First-principles data

| Compound | Space group | System | Method | Remark | Result |
|---|---|---|---|---|---|
| gas-phase dissociation AlMe(Me-amd) → Al(Me-amd) + CH3 | - | Me-amd: N,N'-dimethylacetamidinato | CCSD(T)//ωB97X-D3(BJ) | not checked against measurements | bond cleavage energy at 0 K 2.00 eV |
| oxidation of the Ge-Si bond in the SiGe cluster model Ge(SiH3)F2-SiH3 by aqueous peracetic acid | - | 1 M etchant, +3 explicit H2O, multi-step oxidation | r2SCAN-D4/SMD//B3LYP-D4 | this method missed its lab check; ωB97M-V's barriers for Ge and SiGe are far above those from measured etch rates | maximum Gibbs energy rise from the reactants or any minimum to a later transition state at 25 °C 61.3 kJ/mol; log10 k (Eyring, per bond, k in s⁻¹, 25 °C, 1 M etchant) 2.1 |
| rs-Al0.67Sc0.33N with 8.33 cation% Lu | - | fully relaxed Al28Sc16Lu4N48 supercell, one special quasi-random structure | r2SCAN+rVV10 | not checked against measurements | lattice constant a 4.281 Å |
| clean TiN(100) surface | - | reaction [C4H9O3P]H* + Ru(EtCp)2 → [C4H9O3P]Ru(EtCp)* + EtCpH (Ru(EtCp)2 = bis(ethylcyclopentadienyl)ruthenium) at a full inhibitor layer of butylphosphonic acid (bound by BuPO3H2 → PC4H10O3* + ½ H2; 5.6 per nm²), less one molecule per cell,, supercell area of 1.78 nm² | rev-vdW-DF2//r2SCAN+rVV10 | not checked against measurements; from a constrained structure, not a true saddle | transition-state energy relative to the separated reactants 6.37 eV; surface reaction barrier starting from the adsorbed state 6.92 eV |
| gaseous GaCl2(NMe3)⁻ | - | singlet, anion of: dichloro(trimethylamine)gallium | ωB97X-D3(BJ) | - | zero-point energy 3.385 eV |
| single H2 molecule in an interstitial position in amorphous 5:1 In-Zn oxide | - | - | HSE06 | a learned potential made the glass; not checked against measurements | σ of the lowest single-step Ea over void-adjacent sites (H2 → M–H + O–H, q = 0) 0.25 eV; std. dev. among sites neighboring voids of the lowest single-hop Ea for H2 migration (charge 0) 0.48 eV |
| amorphous SiO2 on amorphous InGaZnO4 | - | O atom (bonded to 2 Si at 1.62 to 1.63 Å with an angle of 132°; 5.6 Å into the amorphous SiO2 from the interface) in a stack | PBEsol ΔSCF on HSE06 geometries | atoms' shifts narrowly missed their lab check; one small model of the interface; includes this model's interface dipole | O 1s chemical shift from the average binding energy in the bulk-like region of the amorphous InGaZnO4 1.80 eV; initial-state O 1s core-level shift with respect to the average line position inside the a-InGaZnO4 -0.09 eV; core-hole screening contribution to the O 1s shift with respect to the average line in the interior of the amorphous InGaZnO4 1.89 eV |
| gas-phase reaction TaCl2(NMe2)3 → TaCl(NMe2)3 + Cl | - | - | CCSD(T)//PBE0-D3(BJ) | - | DH_298 (bond dissociation enthalpy) 408.8 kJ/mol |
| gas-phase ion-pair formation e⁻ + SiCl2(SMe) → SiCl2⁺ + SMe⁻ + e⁻ | - | - | ωB97M-V//ωB97X-D3(BJ) | not checked against measurements | thermodynamic threshold (T = 0 K) 9.59 eV |
| N(CH3)2 transfer from adsorbed Al(N(CH3)2) to the Al-terminated RuAl(100) surface leaving an adsorbed Al atom | - | - | harmonic transition-state theory on RPBE//rev-vdW-DF2 | - | log10 of the forward rate coefficient in s⁻¹ at 200 °C 4.9; log10 of the forward rate coefficient in s⁻¹ at 300 °C 6.4; log10 of the forward rate coefficient in s⁻¹ at 400 °C 7.4; base-10 logarithm of the per-site reverse rate constant in s⁻¹ at 300 °C and unit coverages 8.9 |
| bare W(110) | - | reaction HfCp(OMe)3 → C8H13HfO3* + H* (by C-H scission; HfCp(OMe)3 = (cyclopentadienyl)trimethoxohafnium) at a full inhibitor layer of bis(dimethylamino)dimethylsilane (bound by SiMe2(NMe2)2 → SiC4H12N* + C2H6N*; 1.3 per nm²), 1.48 nm² cell | r2SCAN+rVV10 | - | Bader net atomic charge of the reacting W at the saddle point 0.30 e; Bader net atomic charge of the reacting C at the saddle point 0.34 e; Bader net atomic charge of the reacting H at the saddle point -0.19 e |
| Ru | P63/mmc, No. 194 | Ge solute–vacancy exchange jump into a neighboring Ru site, jump vector (0.33, 0.67, 0.5) in fractional coordinates, jump length 2.64 Å | r2SCAN + a wind-force scattering model | this method missed its lab check; its sign is often wrong in transition metals | electromigration wind-force coefficient K, Z*_wind × ρ, with j parallel to the jump vector (negative = force in the direction of electron flow) 86 μΩ-cm; product of resistivity and wind effective charge number, K, current along the c axis (negative if the atom is pushed with the electrons) 103 μΩ-cm; K (Z_wind × ρ, electron wind), j ⊥ c, negative in the direction of electron flow 53 μΩ-cm |